Computed values

| formula | symmetry | theory | result |
|---|---|---|---|
| rhombohedral Zr2AsS | R3m, rhombohedral | DFT-r2SCAN | net transport spin polarization along the majority-spin direction 0.00 %; smallest unscreened plasma frequency for any polarisation direction 3.06 eV; highest Drude plasma frequency along any direction 4.40 eV; product of bulk resistivity and electron mean free path 15.8 10⁻¹⁶ Ω m²; minimum ρλ over the transport axes 10.5 10⁻¹⁶ Ω m²; product of bulk resistivity and mean free path along the least favourable axis 21.2 10⁻¹⁶ Ω m² |
| InSb4Te7 | P-3m1 | r2SCAN+rVV10 | net transport spin polarization along the majority-spin direction 0.00 %; √⟨v_F²⟩ 3.14 10⁵ m/s; smallest unscreened plasma frequency for any polarisation direction 0.87 eV; product of bulk resistivity and electron mean free path 78.2 10⁻¹⁶ Ω m²; minimum ρλ over the transport axes 61.0 10⁻¹⁶ Ω m²; product of bulk resistivity and mean free path along the least favourable axis 178.4 10⁻¹⁶ Ω m² |
| orthorhombic BaCu | Cmcm, orthorhombic | r2SCAN+rVV10 | net transport spin polarization along the majority-spin direction 0.00 %; √⟨v_F²⟩ 4.66 10⁵ m/s; smallest unscreened plasma frequency for any polarisation direction 3.14 eV; product of bulk resistivity and electron mean free path 20.8 10⁻¹⁶ Ω m²; minimum ρλ over the transport axes 17.6 10⁻¹⁶ Ω m²; product of bulk resistivity and mean free path along the least favourable axis 23.4 10⁻¹⁶ Ω m² |
| monoclinic Nb3SeS3 | P2_1/m, monoclinic | r2SCAN+rVV10 | net transport spin polarization along the majority-spin direction 0.00 %; √⟨v_F²⟩ 2.39 10⁵ m/s; smallest unscreened plasma frequency for any polarisation direction 0.75 eV; product of bulk resistivity and electron mean free path 44.2 10⁻¹⁶ Ω m²; minimum ρλ over the transport axes 20.9 10⁻¹⁶ Ω m²; product of bulk resistivity and mean free path along the least favourable axis 169.5 10⁻¹⁶ Ω m² |
| tetragonal Zr3InH2 | P4/mmm, tetragonal | DFT-r2SCAN | net transport spin polarization along the majority-spin direction 0.00 %; smallest unscreened plasma frequency for any polarisation direction 2.98 eV; highest Drude plasma frequency along any direction 3.89 eV; product of bulk resistivity and electron mean free path 17.1 10⁻¹⁶ Ω m²; minimum ρλ over the transport axes 15.0 10⁻¹⁶ Ω m²; product of bulk resistivity and mean free path along the least favourable axis 23.7 10⁻¹⁶ Ω m² |
| AlB2-type HfB2 | P6/mmm | r2SCAN+rVV10 | net transport spin polarization along the majority-spin direction 0.00 %; √⟨v_F²⟩ 9.83 10⁵ m/s; smallest unscreened plasma frequency for any polarisation direction 4.71 eV; product of bulk resistivity and electron mean free path 22.5 10⁻¹⁶ Ω m²; minimum ρλ over the transport axes 22.3 10⁻¹⁶ Ω m²; product of bulk resistivity and mean free path along the least favourable axis 22.9 10⁻¹⁶ Ω m² |
| tetragonal Zr2Co2Pb | P4/mbm, tetragonal | DFT-r2SCAN | net transport spin polarization along the majority-spin direction 0.00 %; smallest unscreened plasma frequency for any polarisation direction 1.77 eV; highest Drude plasma frequency along any direction 3.84 eV; product of bulk resistivity and electron mean free path 32.1 10⁻¹⁶ Ω m²; minimum ρλ over the transport axes 16.2 10⁻¹⁶ Ω m²; product of bulk resistivity and mean free path along the least favourable axis 63.2 10⁻¹⁶ Ω m² |
| orthorhombic InSn2S4 | Cmmm, orthorhombic | r2SCAN+rVV10 | net transport spin polarization along the majority-spin direction 0.00 %; √⟨v_F²⟩ 7.35 10⁵ m/s; smallest unscreened plasma frequency for any polarisation direction 3.67 eV; product of bulk resistivity and electron mean free path 25.5 10⁻¹⁶ Ω m²; minimum ρλ over the transport axes 21.6 10⁻¹⁶ Ω m²; product of bulk resistivity and mean free path along the least favourable axis 28.1 10⁻¹⁶ Ω m² |
| rhombohedral Pd2Te3 | R-3m, rhombohedral | r2SCAN+rVV10 | net transport spin polarization along the majority-spin direction 0.00 %; √⟨v_F²⟩ 7.10 10⁵ m/s; smallest unscreened plasma frequency for any polarisation direction 3.29 eV; product of bulk resistivity and electron mean free path 18.6 10⁻¹⁶ Ω m²; minimum ρλ over the transport axes 15.3 10⁻¹⁶ Ω m²; product of bulk resistivity and mean free path along the least favourable axis 32.7 10⁻¹⁶ Ω m² |
| orthorhombic Ac4P3S | Cmmm, orthorhombic | r2SCAN+rVV10 | net transport spin polarization along the majority-spin direction 0.00 %; √⟨v_F²⟩ 7.35 10⁵ m/s; smallest unscreened plasma frequency for any polarisation direction 3.33 eV; product of bulk resistivity and electron mean free path 32.2 10⁻¹⁶ Ω m²; minimum ρλ over the transport axes 31.5 10⁻¹⁶ Ω m²; product of bulk resistivity and mean free path along the least favourable axis 33.4 10⁻¹⁶ Ω m² |
| tetragonal Hf3Te2 | I4/mmm, tetragonal | DFT-r2SCAN | net transport spin polarization along the majority-spin direction 0.00 %; smallest unscreened plasma frequency for any polarisation direction 1.42 eV; highest Drude plasma frequency along any direction 3.62 eV; product of bulk resistivity and electron mean free path 25.6 10⁻¹⁶ Ω m²; minimum ρλ over the transport axes 18.5 10⁻¹⁶ Ω m²; product of bulk resistivity and mean free path along the least favourable axis 111.7 10⁻¹⁶ Ω m² |
| rhombohedral HfTaC2 | R-3m, rhombohedral | DFT-r2SCAN | net transport spin polarization along the majority-spin direction 0.00 %; smallest unscreened plasma frequency for any polarisation direction 5.06 eV; highest Drude plasma frequency along any direction 5.13 eV; product of bulk resistivity and electron mean free path 15.5 10⁻¹⁶ Ω m²; minimum ρλ over the transport axes 14.9 10⁻¹⁶ Ω m²; product of bulk resistivity and mean free path along the least favourable axis 16.9 10⁻¹⁶ Ω m² |
| orthorhombic Ti3TaC4 | Cmmm, orthorhombic | DFT-r2SCAN | net transport spin polarization along the majority-spin direction 0.00 %; smallest unscreened plasma frequency for any polarisation direction 5.28 eV; highest Drude plasma frequency along any direction 5.30 eV; product of bulk resistivity and electron mean free path 12.6 10⁻¹⁶ Ω m²; minimum ρλ over the transport axes 12.6 10⁻¹⁶ Ω m²; product of bulk resistivity and mean free path along the least favourable axis 12.7 10⁻¹⁶ Ω m² |
| Rh2Se3 | R-3m | r2SCAN+rVV10 | net transport spin polarization along the majority-spin direction 0.00 %; √⟨v_F²⟩ 3.33 10⁵ m/s; smallest unscreened plasma frequency for any polarisation direction 2.34 eV; product of bulk resistivity and electron mean free path 25.5 10⁻¹⁶ Ω m²; minimum ρλ over the transport axes 23.2 10⁻¹⁶ Ω m²; product of bulk resistivity and mean free path along the least favourable axis 31.7 10⁻¹⁶ Ω m² |
| hexagonal Hf2Sn | P6_3/mmc, hexagonal | DFT-r2SCAN | net transport spin polarization along the majority-spin direction 0.00 %; smallest unscreened plasma frequency for any polarisation direction 2.05 eV; highest Drude plasma frequency along any direction 3.32 eV; product of bulk resistivity and electron mean free path 37.1 10⁻¹⁶ Ω m²; minimum ρλ over the transport axes 23.4 10⁻¹⁶ Ω m²; product of bulk resistivity and mean free path along the least favourable axis 52.4 10⁻¹⁶ Ω m² |
| rhombohedral NbMo6 | R-3m, rhombohedral | DFT-r2SCAN | net transport spin polarization along the majority-spin direction 0.00 %; smallest unscreened plasma frequency for any polarisation direction 7.15 eV; highest Drude plasma frequency along any direction 7.63 eV; product of bulk resistivity and electron mean free path 7.8 10⁻¹⁶ Ω m²; minimum ρλ over the transport axes 7.2 10⁻¹⁶ Ω m²; product of bulk resistivity and mean free path along the least favourable axis 8.2 10⁻¹⁶ Ω m² |
| rhombohedral Ti4C3Bi | R-3m, rhombohedral | DFT-r2SCAN | net transport spin polarization along the majority-spin direction 0.00 %; smallest unscreened plasma frequency for any polarisation direction 1.89 eV; highest Drude plasma frequency along any direction 4.43 eV; product of bulk resistivity and electron mean free path 16.6 10⁻¹⁶ Ω m²; minimum ρλ over the transport axes 12.6 10⁻¹⁶ Ω m²; product of bulk resistivity and mean free path along the least favourable axis 46.8 10⁻¹⁶ Ω m² |
| orthorhombic Sc3HfO4 | Cmmm, orthorhombic | DFT-r2SCAN | net transport spin polarization along the majority-spin direction 0.00 %; smallest unscreened plasma frequency for any polarisation direction 5.13 eV; highest Drude plasma frequency along any direction 6.27 eV; product of bulk resistivity and electron mean free path 9.6 10⁻¹⁶ Ω m²; minimum ρλ over the transport axes 8.6 10⁻¹⁶ Ω m²; product of bulk resistivity and mean free path along the least favourable axis 11.2 10⁻¹⁶ Ω m² |
| tetragonal Co7Al3 | P4/mmm, tetragonal | DFT-r2SCAN | net transport spin polarization along the majority-spin direction 47 %; smallest unscreened plasma frequency for any polarisation direction 3.36 eV; highest Drude plasma frequency along any direction 4.51 eV; product of bulk resistivity and electron mean free path 12.8 10⁻¹⁶ Ω m²; minimum ρλ over the transport axes 10.1 10⁻¹⁶ Ω m²; product of bulk resistivity and mean free path along the least favourable axis 27.4 10⁻¹⁶ Ω m² |
| orthorhombic Bi3MgO7 | Pnma, orthorhombic | DFT-r2SCAN | net transport spin polarization along the majority-spin direction 0.00 %; smallest unscreened plasma frequency for any polarisation direction 0.83 eV; highest Drude plasma frequency along any direction 2.56 eV; product of bulk resistivity and electron mean free path 36.4 10⁻¹⁶ Ω m²; minimum ρλ over the transport axes 16.1 10⁻¹⁶ Ω m²; product of bulk resistivity and mean free path along the least favourable axis 127.0 10⁻¹⁶ Ω m² |
| tetragonal Cs4BaI5 | I4/m, tetragonal | DFT-r2SCAN | net transport spin polarization along the majority-spin direction 0.00 %; smallest unscreened plasma frequency for any polarisation direction 1.54 eV; highest Drude plasma frequency along any direction 2.04 eV; product of bulk resistivity and electron mean free path 59.3 10⁻¹⁶ Ω m²; minimum ρλ over the transport axes 43.7 10⁻¹⁶ Ω m²; product of bulk resistivity and mean free path along the least favourable axis 72.1 10⁻¹⁶ Ω m² |
| LiZn3Se4 | I-42m | r2SCAN+rVV10 | net transport spin polarization along the majority-spin direction 0.00 %; √⟨v_F²⟩ 3.96 10⁵ m/s; smallest unscreened plasma frequency for any polarisation direction 2.88 eV; product of bulk resistivity and electron mean free path 24.4 10⁻¹⁶ Ω m²; minimum ρλ over the transport axes 24.4 10⁻¹⁶ Ω m²; product of bulk resistivity and mean free path along the least favourable axis 24.5 10⁻¹⁶ Ω m² |
| Ni5ZnAl2 | Cmmm | DFT-r2SCAN | net transport spin polarization along the majority-spin direction 0.00 %; smallest unscreened plasma frequency for any polarisation direction 2.68 eV; highest Drude plasma frequency along any direction 3.96 eV; product of bulk resistivity and electron mean free path 22.8 10⁻¹⁶ Ω m²; minimum ρλ over the transport axes 16.8 10⁻¹⁶ Ω m²; product of bulk resistivity and mean free path along the least favourable axis 32.2 10⁻¹⁶ Ω m² |
| orthorhombic ScHf | Pmma, orthorhombic | DFT-r2SCAN | net transport spin polarization along the majority-spin direction 0.00 %; smallest unscreened plasma frequency for any polarisation direction 2.91 eV; highest Drude plasma frequency along any direction 3.15 eV; product of bulk resistivity and electron mean free path 14.9 10⁻¹⁶ Ω m²; minimum ρλ over the transport axes 13.5 10⁻¹⁶ Ω m²; product of bulk resistivity and mean free path along the least favourable axis 17.2 10⁻¹⁶ Ω m² |